Computed values

Ba2P in Fm-3m by DFT (LDA) → formation energy -0.87 eV per atom
CaLiAuAl in Cmc21 by PET-OMat-S (machine-learned potential) → formation energy -0.55 eV per atom
Sc2TiNb3Mo3Ga3 in Cmm2 by DFT-PBEsol (remark: doubtful: it relaxed to a cell whose proportions differ from the given one's by over 8%) → formation energy -0.29 eV per atom
CaYAg2Ga4 in Amm2 by DFT-PBEsol → formation energy -0.49 eV per atom
ordered BiSeI0.5Br0.5 in Pm by DFT (LDA) → formation energy -0.62 eV per atom
YCu5As in P4/mmm by vdW-DF3-opt2 (remark: doubtful: it includes the strain energy of another functional's geometry) → formation energy 0.10 eV per atom
TaSi5Mo2Ru4 in I4/mmm by r²SCAN+SOC → formation energy -0.44 eV per atom
ordered InSbSe0.5S0.5Te2 in Cm by SCAN+rVV10 → formation energy -0.29 eV per atom
Al5NP3Sb in Cm by SevenNet-l3i5 (machine-learned potential) → formation energy -0.51 eV per atom
TiNb4AlC2 in P-6m2 by TM → formation energy -0.48 eV per atom
Si2CGe in P3m1 by DFT (LDA) → formation energy 0.35 eV per atom
Zr2AuCu in Pmm2 by PET-OMat-S (machine-learned potential) → formation energy -0.31 eV per atom
LaMnSi in P4/nmm by rVV10 → formation energy -0.43 eV per atom
Sr2Zn in I4/mmm by rMS-RPBEl → formation energy -0.09 eV per atom
Ca2La2Ir in P4/mmm by DFT-HSE06 (remark: doubtful: it includes the strain energy of another functional's geometry) → formation energy -0.38 eV per atom
LuIn6GaN8 in P3m1 by r²SCAN+SOC (remark: doubtful: it includes the strain energy of another functional's geometry) → formation energy -0.34 eV per atom
BaZn3Ga in I4mm by DFT-HSE06 → formation energy -0.26 eV per atom
TaPO5 in P4/nmm by DFT (LDA) (remark: doubtful: it includes the strain energy of another functional's geometry) → formation energy -2.94 eV per atom
ordered Cs0.25Rb0.5K0.25H in Cmmm by r²SCAN+D3(BJ) → formation energy -0.29 eV per atom
Ta2AuZn in P4/mmm by DFT-HSE06 → formation energy -0.02 eV per atom
HfTa2N in P4/nmm by PET-OMat-S (machine-learned potential) → formation energy -0.87 eV per atom
LiAg2NbSe3S in Cm by optB88-vdW → formation energy -0.65 eV per atom
Hf4GeC3 in Pm-3m by DFT-HSE06 (remark: doubtful: it includes the strain energy of another functional's geometry) → formation energy -0.58 eV per atom
VMoSSe3 in P3m1 by rev-vdW-DF2 → formation energy -0.78 eV per atom